Computed values

| Crystal | Symmetry | System | Functional | Remark | Result |
|---|---|---|---|---|---|
| cubic TmPd2In | Fm-3m | cadmium dopant on an indium site (Cd(In)), Cd doping level: 12.5% | DFT-PBEsol | - | density of states within about 0.4 eV of the Fermi level 2.078 states/eV per atom; spin polarisation near the Fermi level -75.78 %; net spin moment of the cell 11.7 μB; largest spin moment on one atom 1.456 μB |
| monoclinic RbNaPtAs2 | C2/c | neutral arsenic self-interstitial (As(i)), relative to the pure elements, supercell of 30 atoms | DFT-PBEsol | - | defect formation energy 0.76 eV |
| Ti4CO5 | C2/m | (100) surface, 18.3 Å film | MACE-MPA-0 (machine-learned potential) | - | surface energy 0.85 J/m² |
| trigonal Sn4AsTe7 | P-3m1 | bromine dopant on a tellurium site (Br(Te)) (site 4 of 4), substitution level 1/21 | PET-MAD-S 1.6 (machine-learned potential) | doubtful: it includes the strain energy of another functional's geometry | substitution energy -0.72 eV |